{"compound": "MnMg7", "space_group": "No. 225", "system": "constrained to the Mg7Ti lattice", "method": "r2SCAN+rVV10", "magnetic moment [μB per atom]": 0.5}